Calculations on TlCr5S8 (C2/m) with r2SCAN yield an electron band mass of 2.90 m0.

With r2SCAN+rVV10, we obtain for LaNiI (No. 164) an electron band mass of 1.70 m0.

With r2SCAN, we obtain for BiNb3(PO4)6 (R3) an electron band mass of 7.30 m0.

With r2SCAN+U, we obtain for Sr2MnMoO6 (No. 15) an electron band mass of 1.20 m0.